Computed values

Task: estimate the rVV10 result for substitutional gold on the titanium site in 1T-TiSe2 [P-3m1, trigonal] (1 of 9 replaced).
Answer: density of states within about 0.4 eV of the Fermi level 0.454 states/eV per atom